Computed values

Within PBEsol on HSE06 geometries, Fe on Ga's site next to interstitial Li in wurtzite GaN (P63mc) (charge +1, spin 5/2, about Cs symmetry, nucleus: Ga with 4 N at 1.94 to 1.95 Å, 3.19 Å from the atom with the most spin, mean of 2 alike, the higher in isotropic coupling's size of 2 such) is found to have a quadrupole coupling eQVzz/h of ⁶⁹Ga of -2.96 MHz and a net spin on the atom (in its Voronoi cell) of 0.015 electrons.